Computed values

At the PET-OMAD-S (machine-learned potential) level, Ru4Nb3C6 (#166) shows a mean atomic volume of 11.3 Å3/atom. At the EAM (force field) level, Ti2Fe3Al (#123) (uniaxial strain ε = +3% along [001]) shows a mean atomic volume of 14.0 Å3/atom. According to rev-vdW-DF2, Sn3O4 (#14) has a mean atomic volume of 16.8 Å3/atom. According to MACE-MPA-0 (machine-learned potential), ScZrFeGe2 (#12) has a mean atomic volume of 17.1 Å3/atom.